DFT results

bare TiN(100), surface Ti atom (bonded to 5 N and H, and to C of the adsorbate; 0.1 Å below the adsorbate-free surface's top heavy atom) beside intact adsorbed GaEt3, coverage 0.86 per nm² by RPBE ΔSCF on r2SCAN+rVV10 geometries (remark: its lab check passed, but had no case like this) → Ti 2p3/2 binding energy shift relative to the substrate peak 0.06 eV
clean C54 TiSi2(001) surface, surface Ti atom (bonded to H and 8 Si, and to C and Pt of the adsorbate; level with the adsorbate-free surface's top heavy atom) beside reacted Pt(MeCp)Me3 (split into C3H9Pt (on Si and Ti) and C6H7 (on Ti)), surface concentration Γ = 0.64 nm⁻² by PBEsol ΔSCF on r2SCAN+rVV10 geometries (remark: its lab check passed, but had no case like this; the thin slab distorts; the surface is metastable, as it has a lower form; other products may be lower) → Ti 2p3/2 binding energy shift relative to the substrate peak 0.56 eV